Simulation summary

| formula | symmetry | system | theory | remark | result |
|---|---|---|---|---|---|
| rutile TiO2 with 1 Pb for Ti and 1 O vacancy in 16 formula units | - | lowest arrangement found, stress-free, space group Cm, the ideal rutile cell's axes a ≤ b | DFT (PBEsol) | the same calculation in r2SCAN+rVV10 missed its lab check; the rutile cell is partly reconstructed; the rutile cell can't hold a distortion that may lower it; the cell is polar, so this may be a frozen ferroelectric's response; undoped rutile TiO2 comes out much too soft | polar soft-mode frequency ωSM along a 61 cm⁻¹; soft-mode frequency (E ∥ b) 61 cm⁻¹; soft phonon frequency for polarization along c 66 cm⁻¹; ratio of the soft-mode dielectric strength to the ionic permittivity along a 0.10; ratio of the soft-mode dielectric strength to the ionic permittivity along b 0.10; c-axis soft-mode contribution normalized to the c-axis ionic dielectric constant 0.29 |
| SiH₂(OH)-Si(SiH₃)₂GeH₃/OH⁻ etch reaction (SiGe cluster model, Si-Si bond breaking, aqueous) | - | 3 added explicit waters, c(etchant) = 1 mol/L, along the associative path | PBE0-D3(BJ)/SMD//B3LYP-D4 | this method missed its lab check; the change with temperature is unreliable | log10 of the Eyring rate constant per bond (s⁻¹) at 80 °C and 1 M etchant 3.6 |
| SnO₂:S (P42/mnm, 2.08% of the O sublattice, [S] = 1.1×10²¹ cm⁻³) | - | periodic array of neutral dopants, at the undoped r2SCAN lattice, site symmetry m, no spin-orbit coupling | TASK on r2SCAN geometries | not checked against measurements; another form is close in energy, and other methods may prefer it; the valence band edge is ill-defined | computed mean energy of the S p level in the gap (above the valence band edge) 0.36 eV; computed bottom of the S p level in the gap (above the valence band edge) 0.33 eV; computed top of the S p level in the gap (above the valence band edge) 0.39 eV; occupancy of the S p level in the band gap 100 %; share on S of the S p level in the gap 46 % |
| RhCl(CO)₂(ads) → Rh(CO)₂(ads) + Cl(ads) on Rh(111) at a CO precoverage of 7.9 nm⁻² | - | in-plane cell area 1.01 nm² | harmonic transition-state theory on RPBE//rev-vdW-DF2 | an adsorbed state may be short-lived; the barrier may be too high, as the path starts above the reactants' lowest state; the layer rearranges into a higher form than its reference, and a lower one may exist; may be too fast, as any rise to the separated fragments isn't counted | base-10 logarithm of the forward reaction rate constant in s⁻¹ at 200 °C 11.3; base-10 logarithm of the forward reaction rate constant in s⁻¹ at 300 °C 11.7; base-10 logarithm of the forward reaction rate constant in s⁻¹ at 400 °C 11.9 |
| the reaction SiH2Cl* → SiH2* + Cl* on Si-terminated NbSi2(10-12) | - | - | rev-vdW-DF2 | this method missed its lab check | Ea from the adsorbed reactant 0.19 eV |
| m-hafnium dioxide | - | vacancy on the Hf sublattice, charge -1, spin 1/2, about C1 symmetry, nucleus: Hf with 7 O at 1.91 to 2.73 Å, 2.73 Å from the atom with the most spin | r2SCAN on HSE06 geometries | the state is in doubt; the isotropic part lacks core polarization | Hf-177 isotropic HFCC -4.76 MHz; ¹⁷⁷Hf anisotropic hyperfine parameter b (A∥ = a + 2b) -0.26 MHz |
| amorphous Ga-Zn oxide (Ga:Zn = 5:1) | - | O atom (bonded to 3 Ga; 3.69 Å from the defect) at an O vacancy (charge +2; the missing O was bonded to 2 Ga and 2 Zn; nearest metals Ga at 2.2 Å, Ga at 2.4 Å, Zn at 2.5 Å, Zn at 2.7 Å and Ga at 3.0 Å) | DFT (r2SCAN) | not checked against measurements; a learned potential made the glass; includes a lasting rearrangement of the glass; without the cell's charged background, about 0.2 eV higher per unit of positive charge; with the core hole its sign may differ | initial-state chemical shift of the O 1s binding energy from its mean in the defect-free film 0.57 eV; initial-state oxygen 1s core-electron binding energy minus that of the same atom without the defect 0.41 eV |
| IGZO | P2/m, no. 10 | Se atom occupying an O lattice site, cation-ordered structure, O site coordinated by 2 Ga + 2 Zn (mean distance 2.03 Å), total magnetic moment 0 μB for q = +2 and 1 μB for q = +1 | hybrid DFT (HSE06) | one charge is never the lowest (negative U); one vibration describes it poorly; from an extrapolated curve; such values missed their lab check | Huang–Rhys factor S for relaxation in charge state +1 from the geometry of charge state +2 120 |
| iridium monosilicide | Pnma, no. 62 | bound N–vacancy pair, with the vacancy on the Ir site,, N coordination: 3 Si + 1 Ir | DFT (r2SCAN) | - | nearest N–Si separation 1.77 Å; nearest N–Ir separation 2.19 Å; off-centre distance of nitrogen from the closest ideal iridium site (vacated) 1.23 Å |
| L12 Al3Sc(111) / 4 atomic planes of W2N (fcc metal with ordered N in half of its octahedral holes)(001) / L12 Al3Sc(111) junction | - | listed from the bottom up, matched at 3:5:3 surface cells, strained by up to 3.1%, close-packed rows parallel, the two leads twinned | DFT (r2SCAN) | an idealized interface | interface distance d_int between W₂N and the bottom Al₃Sc 2.41 Å; shortest Al-N contact at the bottom W₂N-on-Al₃Sc interface 2.14 Å; shortest Al-W contact at the bottom W₂N-on-Al₃Sc interface 2.66 Å; shortest Sc-N contact at the bottom W₂N-on-Al₃Sc interface 2.32 Å; shortest Sc-W contact at the bottom W₂N-on-Al₃Sc interface 2.90 Å |
| an isolated pair of neutral Ca and Hf atoms | - | lowest electronic state found, spin-unrestricted | scalar-relativistic r2SCAN | - | ⟨S²⟩ at 1.3 Å 6.01; ⟨S²⟩ at 1.4 Å 6.02; ⟨S²⟩ at 1.5 Å 6.02; ⟨S²⟩ at 1.6 Å 6.02; ⟨S²⟩ at 1.8 Å 6.02; ⟨S²⟩ at 2 Å 6.03 |
| amorphous In-Ga-Zn oxide (In:Ga:Zn = 3:2:1) | - | O atom (bonded to 2 In and 1 Ga; to 2 In, 1 Ga and 1 Zn without the defect; 2.47 Å from the defect) at an O vacancy holding one H (charge -1; as H on metal; the missing O was bonded to 3 In and 1 Ga; nearest metals Ga at 2.0 Å, In at 2.3 Å, In at 2.3 Å, In at 2.8 Å and Zn at 3.5 Å) | DFT (r2SCAN) | such values missed their lab check; a learned potential made the glass; it may ionize in a larger cell; metals trap two of the electrons, and in HSE06 such forms are almost never as stable as charge +1; includes a lasting rearrangement of the glass | nuclear quadrupole coupling constant C_Q of ¹⁷O 5.04 MHz; asymmetry ηQ of the quadrupole coupling tensor 0.62 |
| bare W(110) surface | - | reaction [C2H3O2]* + Mo(MeCp)(CO)2(NO) → [C2H3O2]Mo(MeCp)(CO)(NO)* + CO (Mo(MeCp)(CO)2(NO) = dicarbonyl(methylcyclopentadienyl)(nitrosyl)molybdenum) at a full inhibitor layer of acetic acid (bound by AcOH → C2H3O2* + ½ H2; 7.4 per nm²), less one molecule per cell,, A = 1.48 nm² per cell | rev-vdW-DF2//r2SCAN+rVV10 | not checked against measurements; an unconfirmed saddle | ΔETS (vs. separated reactants) 1.86 eV; energy barrier with respect to the adsorbed state 2.28 eV |
| wurtzite BeO | P63mc | C on Be's site, charge +2, no free-carrier scattering, 1e20 defects/cm³, averaged over directions | r2SCAN + T-matrix and Boltzmann transport | this method missed its lab check on dopants that give free carriers | LTC at 300 K with the defect modelled solely by its mass difference ΔM 343 W/(m·K) |
| elementary step RuO(acac)* → RuO* + acac* over the Ru(101̄5) slab | - | acac: acetylacetonate | harmonic transition-state theory on RPBE//rev-vdW-DF2 | - | base-10 logarithm of the forward reaction rate constant in s⁻¹ at 200 °C 5.5; base-10 logarithm of the forward reaction rate constant in s⁻¹ at 300 °C 6.9; base-10 logarithm of the forward reaction rate constant in s⁻¹ at 400 °C 7.9; log₁₀(k_−1/s⁻¹), reverse step, per site with θ = 1 for each reacting adsorbate, T = 300 °C 2.6 |
| a-SiO₂ (4.1 OH/nm²) | - | reaction [CH3O3S]* + Ru(EtCp)2 → EtCp* + [CH3O3S]Ru(EtCp) (Ru(EtCp)2 = bis(ethylcyclopentadienyl)ruthenium) at a full inhibitor layer of methanesulfonic acid (bound by MeSO3H + OH* → CH3SO3* + H2O; 3.4 per nm²), less one molecule per cell,, 1.45 nm² supercell, gas pressure 10 Pa | transition-state theory on optB88-vdW//r2SCAN+rVV10 | not checked against measurements; from a constrained structure, not a true saddle; one patch of a glass that a learned potential made; the constraint may raise the top; the slab has a lower form; with estimated vibrations | log10 of the forward rate constant from the adsorbed state (s⁻¹) at 250 °C -24.2 |
| amorphous In2O3 | - | O atom (neighbours In at 2.16 Å (which has 5 O), In at 2.19 Å (5 O), In at 2.24 Å (5 O); 2.52 Å from the defect) at an O vacancy holding one H (charge -1; as H on metal; the missing O was bonded to 3 In; nearest metals In at 1.4 Å, In at 1.9 Å, In at 2.3 Å, In at 3.1 Å and In at 3.8 Å) | DFT (r2SCAN) | not checked against measurements; a learned potential made the glass; metals trap two of the electrons, and in HSE06 such forms are almost never as stable as charge +1; without the cell's charged background, about 0.2 eV higher per unit of positive charge; with the core hole its sign may differ | initial-state chemical shift of the O 1s binding energy from its mean in the defect-free film -0.85 eV; initial-state oxygen 1s core-electron binding energy minus that of the same atom without the defect -0.74 eV |
| hydroxylated wurtzite ZnO(0001) with 5.6 bridging OH per nm², in which 3.7 OH per nm² have been swapped for Br | - | removal of one surface atom as ZnBr2(g), surface area of 1.08 nm² per cell | HSE06//r2SCAN+rVV10 | not checked against measurements; an upper bound; the polar slab has an unscreened field | energy cost of removal at the easiest site found, with any ligands abstracted from the surface 3.22 eV |
| GeAsSe | Pnna | Sb on Se's site | DD-RSH-CAM | this method missed its lab check | charge-state transition level (+/0) referenced to the VBM 0.79 eV; charge-state transition level (+/0) under the CBM 1.69 eV; charge-state transition level (0/−) referenced to the VBM 1.48 eV; charge-state transition level (0/−) under the CBM 1.00 eV |
| the reaction 3 Mo(C6H6)2(g) + 6 SiH2I2(g) → Mo3Si(s) + 6 C6H6(g) + SiI4(g) + 4 SiI2(g) + 6 H2(g) | - | - | r2SCAN+rVV10//rev-vdW-DF2 | this method missed its lab check, putting depositions too far uphill | reaction energy (electronic) 0.41 eV; thermodynamic driving force as ΔG of reaction at 200 °C, each gas at 1 bar -5.11 eV; thermodynamic driving force as ΔG of reaction at 300 °C, each gas at 1 bar -6.18 eV; thermodynamic driving force as ΔG of reaction at 400 °C, each gas at 1 bar -7.27 eV |
| pair of neutral Mg and Rh atoms in vacuum | - | lowest-energy state found, zero impact parameter, as a function of c.m. collision energy | scalar-relativistic r2SCAN | not checked against measurements | closest-approach distance at 1000 eV 0.507 Å; closest-approach distance at 3000 eV 0.3374 Å |
| bare Co(0001) surface | - | reaction AlMe2(OiPr) → C5H12AlO* + H* (by C-H scission; AlMe2(OiPr) = isopropoxodimethylaluminium), 0.84 nm² supercell, gas pressure 10 Pa | transition-state theory on optB88-vdW//r2SCAN+rVV10 | r2SCAN+rVV10 missed its lab check on sticking probabilities; with estimated vibrations | Arrhenius Ea of the reaction from the adsorbed state at 250 °C 0.40 eV; log10 of the forward rate constant from the adsorbed state (s⁻¹) at 250 °C 8.2; lg(k_rev/s⁻¹), T = 250 °C 3.9; lg of the reactive collision probability at the surface at 250 °C 0.0 |
| vanadium trialuminide | I4/mmm, no. 139 | cleavage along the (001) plane, D022 structure, cut between atomic planes 2.06 Å apart, with Al outermost on one side and V and Al on the other | DFT (r2SCAN) | not checked against measurements; r2SCAN probably overstates the clean faces' magnetism | relaxed work of separation W_sep in the 1×1 surface cell (both surfaces combined) 4.33 J/m2; unrelaxed work of separation (both surfaces combined) 4.40 J/m2; critical cleavage stress σc for rigid separation 28.6 GPa; opening δ at σ_max 0.64 Å; unrelaxed work of separation per bond broken 0.48 eV |
| gaseous TiF3⁺ | - | singlet, cation of: titanium trifluoride | ωB97X-D3(BJ) | - | Ti–F distance (center to ligand) 1.690 Å; narrowest F–Ti–F angle 113 deg; largest F–Ti–F bond angle 114 deg |
| anatase-type TiO₂ doped with 1 Ti-site Ga and 1 O-site Cl per 16 formula units | - | stress-free P1 structure, lowest-energy arrangement identified | r2SCAN+rVV10 | not checked against measurements | mean bond distance around Ti 1.944 Å; shortest nearest-neighbour bond length at Ti sites 1.789 Å; CN_eff(Ti) 5.8; maximum displacement of titanium atoms from their ideal sites 0.27 Å; mean bond distance around Ga 1.896 Å; shortest nearest-neighbour bond length at Ga sites 1.799 Å |
| zinc-blende GeSi | - | Hf atom occupying a Ge lattice site, ordered cell, q = 0, Hf relaxed off-site | hybrid DFT (HSE06) | from a small supercell, whose images affect the defect strongly | distance r(Hf–Si) to the 3 nearest Si atoms adjacent to Hf or to its site before relaxation 2.52 Å; k_stretch(Hf–Si) for the 3 nearest Si neighbouring Hf or its starting site 10.6 eV/Å²; interatomic distance between Hf and the 4th nearest of the silicon atoms neighboring it or its starting position 2.81 Å; longitudinal spring constant between hafnium and its 4th nearest silicon atom among the neighbors of its relaxed and initial positions 4.2 eV/Å² |
| an adlayer of OH on Si-terminated C54-TiSi2(111) | - | 1.36 nm² cell | RPBE//rev-vdW-DF2 | not checked against measurements; the surface itself rearranges; may be far too high, as forms that rebuild the surface were set aside | average formation energy per adsorbate at a coverage of 8.8 nm⁻², relative to gas-phase H₂O and H₂ -0.70 eV; average formation energy per adsorbate at a coverage of 11.0 nm⁻², relative to gas-phase H₂O and H₂ -0.66 eV; average formation energy per adsorbate at a coverage of 13.2 nm⁻², relative to gas-phase H₂O and H₂ -0.61 eV |
| V_O in amorphous In-Zn-O (In:Zn = 1:3 at. ratio) | - | 153-atom model no. 7 | DD-PBE0 | a learned potential made the glass; not checked against measurements | energy separation EC − ET for the +2/0 transition between the lowest-energy sites of the two charge states -0.05 eV |
| amorphous oxide with a metal composition of In:Ga:Zn = 1:4:1 | - | O atom (bonded to 1 In and 2 Ga at 1.88 to 2.11 Å), melt-quench model no. 2, without defects | LAK on r2SCAN geometries | such values missed their lab check; a learned potential made the glass | nuclear quadrupole coupling constant C_Q of ¹⁷O 4.72 MHz |
| the reaction cyclo[CH(SiH2)CHCHCHCH]* → (Cp)* + SiH2* on NiSi2(111) | - | - | non-spin-polarized r2SCAN+rVV10//rev-vdW-DF2 | the same calculation in rev-vdW-DF2 missed its lab check; these minima needn't be the lowest | forward activation energy from the local minimum immediately preceding the transition state 0.520 eV; Ea,rev from the local minimum directly following the TS 0.840 eV |
| parallel bilayer of CdI2-type PbCl2 on InSe in AbbA BcA stacking | - | anion positions in capital letters, lowest plane first, strained to remove the lattice mismatch | rev-vdW-DF2 | not checked against measurements | dipole potential step (upper vacuum relative to lower vacuum) 76.1 mV; interlayer shear frequency ωS in the rigid-layer model 12.8 cm⁻¹; interlayer breathing mode frequency in the rigid-layer approximation 23.7 cm⁻¹ |
| Mo in place of one Ni atom 3.3 Å below the Ni/Si-terminated NiSi(010) surface | - | axes b < a < c | rev-vdW-DF2 | - | z(Mo) − z(top atoms of clean surface) -3.24 Å; distance of Mo from the ideal lattice position 0.21 Å; d_min(Mo–Si) 2.37 Å; d_min(Mo–Ni) 2.70 Å; Bader net atomic charge Q(Mo) 0.06 e; maximum host-atom displacement Δr_max 0.22 Å |